Simulation summary

Q: What does r²SCAN+rVV10 give for the reaction Si-H* + Si2Cl6 → Si-Si(SiCl3)Cl2* + HCl (ligand exchange on a hydrogen-ended surface; SiCl3 = trichlorosilyl) on Si0.5Ge0.5(100)-(2×1), with one H on each dimer atom (1.22 nm² cell) (remark: one random arrangement of the alloy)?
A: The d_Si-Si (new bond, final state) is 2.34 Å.